| Formula | Space group | System | Method | Remark | Result |
|---|---|---|---|---|---|
| Ti2Mo | C2/m | - | MS0 | - | mean density of states in a window of roughly ±0.2 eV centred on EF 1.069 states/eV per atom |
| AgInSr | P-62m | - | HSE12s | - | mean density of states in a window of roughly ±0.2 eV centred on EF 0.533 states/eV per atom |
| Ag5Zn2 | P-1 | - | r²SCAN | - | mean density of states in a window of roughly ±0.2 eV centred on EF 0.260 states/eV per atom |
| AgAsCu2Se4 | I-42m | in the AgCu2SbSe4 lattice | PBEsol+D3(BJ) | - | mean density of states in a window of roughly ±0.2 eV centred on EF 0.233 states/eV per atom |
| C3Ta2Zr2 | C2/m | under 4.5 GPa | GGA-PBEsol | - | mean density of states in a window of roughly ±0.2 eV centred on EF 0.284 states/eV per atom |
| Sc4AsSb2Bi | P2/m | at 0.5 GPa | GGA-PBEsol | - | mean density of states in a window of roughly ±0.2 eV centred on EF 0.192 states/eV per atom |
| MoPt3 | Pm-3m | - | r²SCAN | - | mean density of states in a window of roughly ±0.2 eV centred on EF 0.706 states/eV per atom; mean Fermi velocity ⟨vF⟩ 3.743 10⁵ m/s; electron spin polarization in an energy window around EF 68.93 %; largest single-site spin moment (m_max) 1.678 Bohr magnetons |
| SbSiTe2Ti2 | P-4m2 | - | r2SCAN+rVV10 | - | mean density of states in a window of roughly ±0.2 eV centred on EF 0.354 states/eV per atom |
| CaLa2RhO6 | R-3 | -0.75% biaxial strain in the (0001) plane | OFR2 | doubtful: the average over energy may be far from the value at the Fermi level itself, and can even change the other way | mean density of states in a window of roughly ±0.2 eV centred on EF 0.522 states/eV per atom |
| Al5Cu2Ir2Ni | Cm | - | BEEF-vdW | - | mean density of states in a window of roughly ±0.2 eV centred on EF 0.406 states/eV per atom |
| AgCo3NbTa | R3m | - | MS1 | doubtful: the average over energy may be far from the value at the Fermi level itself, and can even change the other way | mean density of states in a window of roughly ±0.2 eV centred on EF 0.856 states/eV per atom |
| Mn5CuGe2 | Amm2 | -3% uniaxial strain along [010], other dimensions held | HSE | - | mean density of states in a window of roughly ±0.2 eV centred on EF 0.423 states/eV per atom; electron spin polarization in an energy window around EF -34.01 %; largest single-site spin moment (m_max) 3.910 Bohr magnetons |
| Lu | P63/mmc | +1.5% uniaxial strain along [11-20], other dimensions held | WC | - | mean density of states in a window of roughly ±0.2 eV centred on EF 1.735 states/eV per atom; mean Fermi velocity ⟨vF⟩ 2.905 10⁵ m/s |
| CaIrPtSc | Amm2 | - | r²SCAN | doubtful: it relaxed to a cell whose proportions differ from the given one's by over 8% | mean density of states in a window of roughly ±0.2 eV centred on EF 0.269 states/eV per atom; mean Fermi velocity ⟨vF⟩ 4.639 10⁵ m/s |
| CrRh3 | Pm-3m | uniaxial [111] strain of +1.2% | GGA-PBEsol | - | mean density of states in a window of roughly ±0.2 eV centred on EF 0.920 states/eV per atom; mean Fermi velocity ⟨vF⟩ 4.898 10⁵ m/s; electron spin polarization in an energy window around EF 38.89 %; largest single-site spin moment (m_max) 1.703 Bohr magnetons; strain energy per atom 2.902 meV per atom; uniaxial tensile stress (negative in compression) 6.093 GPa |
| BiGaSn | I4mm | biaxially strained by -0.5% in the (100) plane | GGA-PBEsol | - | mean density of states in a window of roughly ±0.2 eV centred on EF 0.499 states/eV per atom; mean Fermi velocity ⟨vF⟩ 11.25 10⁵ m/s; strain energy per atom 0.179 meV per atom; average in-plane normal stress (+ tensile, − compressive) -0.233 GPa |